DFT results

the gas-phase ion-pair formation e⁻ + Hf(NMe2)3(OiPr) → Hf(NMe2)3⁺ + OiPr⁻ + e⁻ was studied in ωB97M-V//ωB97X-D3(BJ) (remark: not checked against measurements), where its thermodynamic energy threshold E_thr at 0 K equals 8.93 eV. the gas-phase dissociation GaH3(NCMe)⁻ → GaH2(NCMe)⁻ (as loosely held pieces) + H (NCMe: acetonitrile) was studied in ωB97M-V//ωB97X-D3(BJ) (remark: not checked against measurements), where its dissociation energy at 0 K equals 2.46 eV. The band of the twist of NH2 bonded to two Si (mixed with the Mo-N stretch of N bonded to Mo and Si; one mode per cell) at the reacting site before the step N-MoF5* + N2H4 → N-MoF4(NHNH2)* + HF (earlier: MoF6 binds at N-H and loses F as HF; one surface proton had also moved) on β-Si3N4(0001) with 6.0 NH2 and 6.0 NH per nm² (1.5 nm² cell) was studied in PBEsol (remark: such values missed their lab check in r2SCAN+rVV10), where its harmonic frequency ω equals 1130 cm-1. Within r2SCAN, a Ga atom (bonded to 4 O; 3.78 Å from the defect) at interstitial H (charge -1; as a hydroxyl; nearest metals Ga at 2.5 Å, Ga at 2.5 Å, Zn at 2.9 Å, Ga at 3.0 Å and Ga at 3.2 Å) in amorphous Ga-Zn oxide (Ga:Zn = 2:1) (remark: not checked against measurements; a learned potential made the glass; metals trap two of the electrons, and in HSE06 such forms are almost never as stable as charge +1; includes a lasting rearrangement of the glass; without the cell's charged background, about 0.2 eV higher per unit of positive charge; with the core hole its sign may differ) is found to have an initial-state Ga 1s core-level binding energy shift relative to the Ga average in the defect-free film of 0.45 eV and an initial-state Ga 1s core-level binding energy shift relative to the same atom in the defect-free structure of -0.20 eV. the transition structure for IrH₃(CO)₃ formation from IrH(CO)₃ and H₂ by gas-phase oxidative addition (on the S = 0 spin surface) was studied in ωB97X-D3(BJ), where its imaginary frequency magnitude equals 222 cm-1 and its Σq_Hirshfeld (atoms of reactant 1) equals -0.01 e. Within r²SCAN-D4//ωB97X-D3(BJ), gaseous PdF2 (name: palladium difluoride) (remark: not checked against measurements; a ground state's spin is unsure) is found to have a VIE of 11.16 eV, an adiabatic IP of 11.05 eV and an AEA of 3.11 eV. the bcc W(110) / 7 atomic planes of Ta-terminated rock-salt TaN(111) / fcc Cu(111) junction (bottom-up layer order, 10:9:12 surface meshes in the common cell, largest strain 4.1%, in-plane misorientation of close-packed rows 0° between layers 1 and 2 and 29° between layers 2 and 3) was studied in PBEsol (remark: the same calculation in r2SCAN missed its lab check; an idealized interface; a lower structure may exist), where its ideal work of adhesion between the TaN layer and the tungsten below it equals 6.56 J/m² and its W_ad between the TaN and the upper Cu equals 4.15 J/m². A C atom (bonded to O and W; one of 4 alike) of intact adsorbed W(CO)6 on (111)-oriented CoSi₂ with a bare surface ending in the atomic planes Si, Co, Si (adsorbed at a surface density of 0.91 × 10¹⁴ per cm²) was studied in r²SCAN on r²SCAN+rVV10 geometries (remark: partly dissociated, with a bond stretched by over 18%; at best metastable, as a reacted form is lower), where its ground-state q_Bader(C) equals 0.82 e, its Bader charge of C with the core hole (hole charge included) equals 0.21 e, its adsorbate's uptake of Bader electrons in response to core ionisation (overstates the charge transfer) equals 0.89 and its highest minus lowest initial-state C 1s core-level shift (CLS) among like atoms equals 0.29 eV. a 5-layer stack of GaS in AbbA CaaC AbbA CaaC AbbA stacking (anion positions in capital letters, lowest atomic plane first) was studied in r²SCAN+rVV10, where its interlayer distance between the facing atomic planes of layers 1 and 2 from the bottom equals 3.190 Å, its interlayer distance between the facing atomic planes of layers 2 and 3 from the bottom equals 3.180 Å, its interlayer distance between the facing atomic planes of layers 3 and 4 from the bottom equals 3.180 Å and its interlayer distance between the facing atomic planes of layers 4 and 5 from the bottom equals 3.190 Å. aqueous [Hf(SO4)(OH)2(H2O)3] (distorted octahedral, singlet, ligand bound by 1 sulfuryl O; ligand, in any protonation state: sulfate) was studied in ωB97M-V/SMD//B3LYP-D4 with no outer waters, where its Wiberg bond order from Hf to the ligand's sulfuryl O equals 0.55, its Wiberg index for the hafnium–hydroxide bond equals 0.93, its Hf–O_w Wiberg bond index (min) equals 0.34 and its highest WBI among the Hf–H2O bonds equals 0.43. An interstitial O atom in fluorite calcium fluoride was studied in DD-RSH-CAM (remark: a lower state may be missing; the carriers may be the host's own; a charge may not be stable; this method missed its lab check), where its most positive stable charge state equals 2 e. Within r²SCAN + Boltzmann transport with a constant mean free path, Ni2ScAl (Fm-3m) (r2SCAN structure) (remark: not checked against measurements) is found to have a three-axis-averaged transverse orbital Δρ/ρ(0) at Bℓ = 100 T nm (ℓ the mean free path) of 0.78 %, a three-axis-averaged transverse orbital Δρ/ρ(0) at Bℓ = 1000 T nm (ℓ the mean free path) of 24 %, an ordinary (orbital) longitudinal magnetoresistance averaged over three axes at a field–mean-free-path product of 100 T nm of 0.21 % and an ordinary (orbital) longitudinal magnetoresistance averaged over three axes at a field–mean-free-path product of 1000 T nm of 4.4 %. Within r²SCAN+rVV10, SiHMe3 adsorbed on hydroxylated α-Al2O3(0001), with 15.3 bridging OH per nm² (adsorbed as the whole molecule, 0.73 per square nanometre) (remark: not checked against measurements) is found to have an electronic adsorption energy ΔE_ads, exothermic negative of -0.43 eV. a free-standing (110) film of 6 cation layers cut from tetragonal (P42/nmc) HfO2 (indexed on a 3.6 × 3.6 × 5.2 Å cell, with 2 HCl taken up on each face per 26 Å² cell) was studied in HSE06 on r²SCAN+rVV10 geometries (remark: not checked against measurements; it may have no barrier to the lower form; sensitive to the arrangement of H; only metastable), where its magnitude of the vacuum-level offset between the two faces equals 0.00 eV. Within harmonic transition-state theory on rev-vdW-DF2, the reaction H2O* + Cl* → HCl* + OH* on Si-terminated tetragonal WSi2(112) (remark: this method missed its lab check on barriers) is found to have a log₁₀(k_−1/s⁻¹), reverse step, per site with θ = 1 for each reacting adsorbate, T = 300 °C of 12.0. Sn on Si's site in free-standing monolayer MoSi2N4 was studied in HSE06 (remark: not checked against measurements), where its formation energy when neutral (from α-Sn and diamond-structure Si) equals 4.44 eV. The etch step (*O)3SiF + HF(g) → (*O)2SiF2 + *OH (HF breaking the Si-O back bond) on amorphous SiO2 with 1.4 free OH per nm² (at the Si that starts bonded to F at 1.58, O at 1.63, O at 1.63 and O at 1.65 Å, whose 1.65 Å bond breaks, 1.45 nm² cell) was studied in r²SCAN+rVV10 (remark: one patch of a glass that a learned potential made; one site of one small amorphous model; other bonds change too; the surface is metastable, as it has a lower form), where its transition-state shift in the cell's outward dipole moment, referenced to the surface before the step equals -0.08 e Å and its shift in the cell's outward dipole moment in the adsorbed-product state, referenced to the surface before the step equals -0.25 e Å. A15 AuZr₃ (Pm-3n) (r²SCAN geometry) was studied in HSE06 + Boltzmann transport with a constant mean free path (remark: the same calculation in r2SCAN missed its lab check; the mean Hall coefficient's sign depends on the scattering that is assumed), where its ordinary low-field Hall coefficient R_H at 295 K (negative for electrons) equals 0.887 ×10⁻¹⁰ m³/C. Within PBE0-D3(BJ)//ωB97X-D3(BJ), the gas-phase dissociative ionization e⁻ + GeH2(NMe3) → GeH(NMe3) + H⁺ + 2 e⁻ (remark: not checked against measurements) is found to have a thermodynamic energy threshold E_thr at 0 K of 16.53 eV. layered hexagonal (held flat) AlN with Ca on 4.17% of the cation sites and Zr on 4.17% of the cation sites (stress-free, one quasi-random Al44Ca2Zr2N48 cell) was studied in LDA (remark: not checked against measurements), where its a equals 3.325 Å and its c-axis lattice parameter equals 4.167 Å. a neutral Si atom interacting with a neutral Xe atom in vacuum (lowest electronic state found, unrestricted calculation) was studied in scalar-relativistic r²SCAN, where its ⟨S²⟩(R = 0.25 Å) equals 2.00, its ⟨S²⟩(R = 0.3 Å) equals 2.00, its ⟨S²⟩(R = 0.35 Å) equals 2.01, its ⟨S²⟩(R = 0.4 Å) equals 2.00, its ⟨S²⟩(R = 0.45 Å) equals 2.01 and its ⟨S²⟩(R = 0.5 Å) equals 6.01. Within a collision-limit estimate on CCSD(T)//PBE0-D3(BJ) with Lindemann falloff, the gas-phase reaction Al(CH3CH2CH2CH2)(CH3)2 → Al(CH3CH2CH2CH2)(CH3) + CH3 (remark: not checked against measurements) is found to have a log10 of the upper limit to the rate constant in s⁻¹ at 300 °C in 100 Pa of N₂ of -13.3. Ta(NH₃)F* on the N-terminated ε-TaN(10-11) surface was studied in rev-vdW-DF2 (remark: this method missed its lab check), where its formation energy w.r.t. Ta(s) + HF(g) + NH₃(g) + H₂(g) equals -2.72 eV. Within ωB97X-D3(BJ), the pre-reaction complex of the gas-phase addition MoOF₄ + CH₃OH → Mo(CH₃O)(OH)F₄ (singlet spin state) is found to have an entropy relative to the separated reactants at 298 K and 1 bar of -149.6 J/(mol K) and a Σq_Hirshfeld (atoms of reactant 1) of -0.23 e.